Computed values

formula	symmetry	case	theory	result
lanthanum nickel copper silicide (LaNiCuSi$_2$)	I$\bar{4}$m2, #119	keeping the ZrNiCuSi$_2$ lattice	LDA	density of states within about 0.2 eV of the Fermi level 0.549 states/eV per atom
Nb2CuCS2	P3m1	at 7.5 GPa	MN15-L	density of states within about 0.2 eV of the Fermi level 0.243 states/eV per atom
TiMoS$_3$Se	P3m1, #156	+2.25% uniaxial deformation along [11$\bar{2}$0]	HSE06+D3(BJ)	density of states within about 0.2 eV of the Fermi level 0.169 states/eV per atom; energy relative to the unstrained cell 4.974 meV/atom; uniaxial stress, positive in tension 3.901 GPa
Ti-Ru-Ni-Al compound Ti$_2$RuNiAl$_2$	P$\bar{6}$m2, #187	-	HSE03	density of states within about 0.2 eV of the Fermi level 0.563 states/eV per atom